With r²SCAN, we obtain for RhLaCa2 (Cmcm) an atomic volume of 31.9 Å3/atom.
Calculations on Cu2CdSnSe3S (Cm) with r²SCAN yield an atomic volume of 23.7 Å3/atom.
With r²SCAN, we obtain for BePd6Sb2 (P-62m) an atomic volume of 15.7 Å3/atom.
Calculations on InCa3SbO7 (I4mm) with HSE06 yield an atomic volume of 13.8 Å3/atom.